{"compound": "Hf₂S₃Se", "space_group": "P3m1", "system": "P_S (site 3 of 3), substituted fraction x = 1/12", "method": "r²SCAN", "theoretical occupied-unoccupied gap [eV]": 0.000}
{"compound": "Al₂As₅In₃", "space_group": "R3m", "method": "PET-MAD-S 1.6 (machine-learned potential)", "average volume per atom [Å³ per atom]": 26.1}
{"compound": "CoGe₃Pd₂Ti₃", "space_group": "Amm2", "system": "(010) face, 11.5-Å-thick slab", "method": "GGA-PBE", "surface energy σ [J m⁻²]": 1.88}
{"compound": "InGa4Sb5", "space_group": "Cm", "system": "neutral Sb vacancy (site 2 of 5), 30-atom cell", "method": "GGA-PBEsol", "average outward relaxation of the first-neighbor shell around the defect [Å]": -0.491, "max. displacement of host atoms [Å]": 0.789}
{"compound": "CdIn2O4", "space_group": "I41/amd", "system": "P substituting for O, 1 in 16", "method": "SevenNet-l3i5 (machine-learned potential)", "substitutional energy [eV]": 3.89}
{"compound": "Ge₂PbSi", "space_group": "R3m", "method": "r²SCAN", "density of electronic states g(E) within roughly 0.4 eV on either side of the Fermi level [states/eV per atom]": 0.144}
{"compound": "SnSi4C3Ge2", "space_group": "Cm", "method": "GFN1-xTB (tight binding)", "density of electronic states g(E) within roughly 0.4 eV on either side of the Fermi level [states/eV per atom]": 0.206}
{"compound": "K2Na2H4Se3S", "space_group": "Cm", "method": "GGA-PBE", "average volume per atom [Å³ per atom]": 24.1}
{"compound": "ThAu", "space_group": "Cmcm", "system": "Zr substituting for Th, 1 in 12", "method": "GGA-PBEsol", "substitutional energy [eV]": 0.41}
{"compound": "GeSi₅", "space_group": "Imm2", "system": "(100) face, H-terminated 7.8 Å slab", "method": "LDA", "theoretical band-gap energy [eV]": 1.10}
{"compound": "Si3CGe2", "space_group": "P3m1", "system": "neutral Cu interstitial, 24-atom cell", "method": "GGA-PBE", "density of electronic states g(E) within roughly 0.4 eV on either side of the Fermi level [states/eV per atom]": 0.167}
{"compound": "AlCZr₂ MAX phase", "space_group": "P6₃/mmc", "system": "N_C, substituted fraction x = 1/8", "method": "r²SCAN", "unit-cell edge length a [Å]": 3.312, "cell length c [Å]": 14.53, "mean dopant-site bond length (CN = 6) [Å]": 2.281, "relative change in volume per atom [%]": -0.768}
{"compound": "Ba₂Ge₂InMg", "space_group": "Pmm2", "system": "Cd_Mg, substituted fraction x = 1/4", "method": "GGA-PBEsol", "unit-cell edge length a [Å]": 4.605, "b [Å]": 4.948, "cell length c [Å]": 7.960, "mean dopant-site bond length (CN = 3) [Å]": 2.639, "relative change in volume per atom [%]": -0.193}
{"compound": "S₄Te₂W₃", "system": "isolated sheet", "method": "HSEsol", "E_vac − E_CBM [eV]": 3.39}
{"compound": "Fe₄Ni", "space_group": "I4/mmm", "system": "(001) face, 21.3-Å-thick slab", "method": "GGA-PBE", "net magnetic moment μ [Bohr magnetons per atom]": 2.26}
{"compound": "GeO₁₂Si₄Sn", "space_group": "C2", "method": "rigid-ion Morse (force field)", "G_Hill [GPa]": 23.42, "Young's modulus (Voigt–Reuss–Hill average) [GPa]": 55.74, "highest zone-center phonon frequency of the computed cell [cm^-1]": 1039, "ΔE_mix vs. C2 GeSi₂O₆ and C2 SnSi₂O₆ [meV atom⁻¹]": 6.654, "ν (Hill average)": 0.190, "vL (polycrystal) [km/s]": 4.371}
{"compound": "NbFeSb", "space_group": "F-43m", "system": "(110) surface, 8.3 Å film", "method": "GGA-PBEsol", "surface energy σ [J m⁻²]": 2.20}
{"compound": "FeO₄Sb", "space_group": "Cmmm", "system": "v_O[0] (next to 2 Fe and 1 Sb), vs. pure elements, 24 atoms/cell", "method": "GGA-PBEsol", "remark": "doubtful", "formation energy [eV]": 2.66}
{"compound": "NbSi₂", "space_group": "P3₂12", "system": "Si_Nb[0], 27-atom host supercell, Nb-rich regime", "method": "r²SCAN", "formation energy [eV]": 5.60}
{"compound": "BaMnO₃", "space_group": "Pm3̄m", "experiment": "BaMnO3 (hexagonal, P63/mmc): ordered moment 3 μB (for Mn, 1.8 K)", "method": "WC", "largest local spin magnetic moment μ_spin [μ_B]": 2.457}
{"compound": "rhombohedral Sb₂Se₃", "system": "isolated sheet, 1-layer slab", "experiment": "bulk Sb2Se3 (phase not stated): band gap 1.2 eV (direct, approximate value)", "method": "r2SCAN+rVV10", "theoretical band-gap energy [eV]": 0.81}
{"compound": "Mg₃O₈Si₂Zn", "space_group": "P3̄m1", "method": "GGA-PBEsol", "compression modulus [GPa]": 128}
{"compound": "TiV3Mn4B4", "space_group": "Amm2", "method": "GGA-PBEsol", "density ρ [g cm⁻³]": 6.734, "mean nearest-neighbor separation [Å]": 2.141, "unit-cell edge length a [Å]": 4.323, "b [Å]": 7.415, "cell length c [Å]": 7.134, "average distance from V to its 15 nearest neighbors [Å]": 2.536}
{"compound": "Te-I", "system": "(0001) face, 13.9-Å-thick slab", "method": "r²SCAN", "mean nearest-neighbor separation [Å]": 2.738, "extent of the slab's atomic coordinates along the surface normal [Å]": 11.10, "minimum distance between any two atoms [Å]": 2.664}